First-principles data

reaction Mo(s) + MoOCl3(g) → 3/2 MoCl2(s) + 1/2 MoO2(s) by rev-vdW-DF2 (remark: this method missed its lab check, putting depositions too far uphill) -> reaction energy (electronic) -2.56 eV, ΔG at 200 °C with each gas at 1 bar -1.25 eV, ΔG at 300 °C with each gas at 1 bar -0.99 eV, ΔG at 400 °C with each gas at 1 bar -0.74 eV
reaction RhF6(g) + 2 (CH3)2NNH2(g) → Rh(s) + 2 CH3NCH2(g) + N2(g) + 6 HF(g) by optB88-vdW//rev-vdW-DF2 (remark: this method missed its lab check, putting depositions too far uphill) -> reaction energy (electronic) -6.05 eV, ΔG at 200 °C with each gas at 1 bar -10.72 eV, ΔG at 300 °C with each gas at 1 bar -11.60 eV, ΔG at 400 °C with each gas at 1 bar -12.49 eV
reaction Ru(EtCp)2(g) + 28 H2O(g) → Ru(s) + 14 CO2(g) + 37 H2(g) by r2SCAN+rVV10//rev-vdW-DF2 (remark: this method missed its lab check, putting depositions too far uphill) -> reaction energy (electronic) 16.70 eV, ΔG at 200 °C with each gas at 1 bar -1.09 eV, ΔG at 300 °C with each gas at 1 bar -3.43 eV, ΔG at 400 °C with each gas at 1 bar -5.87 eV
reaction Ir(EtCp)(cod)(g) + 81/4 O2(g) → Ir(s) + 15 CO2(g) + 21/2 H2O(g), cod: 1,5-cyclooctadiene by RPBE//rev-vdW-DF2 (remark: this method missed its lab check, putting depositions too far uphill) -> reaction energy (electronic) -83.01 eV, ΔG at 200 °C with each gas at 1 bar -85.35 eV, ΔG at 300 °C with each gas at 1 bar -85.93 eV, ΔG at 400 °C with each gas at 1 bar -86.52 eV